Compound, Space group, Case, Theory, Result
cobalt trichloride (CoCl3), C2/m, -, rev-vdW-DF2, median energy of the optical transitions 3.130 eV
calcium tin oxide (CaSnO3), R-3, +2.25% [1-100]/[11-20] shear strain, PBEsol, median energy of the optical transitions 8.510 eV; energy relative to the unstrained cell 1.260 meV/atom; shear stress 1.329 GPa
HfO3, Cmcm, +1% biaxial strain in the (010) plane, r2SCAN+D3(BJ), "median energy of the optical transitions 9.997 eV; energy relative to the unstrained cell 2.228 meV/atom; mean in-plane stress, positive in tension 3.423 GPa"
double perovskite strontium aluminum tantalate, -, "under uniaxial strain of +2% in the [110] direction, other dimensions fixed", r²SCAN, "median energy of the optical transitions 9.559 eV; energy relative to the unstrained cell 4.726 meV/atom; uniaxial stress, positive in tension 6.675 GPa"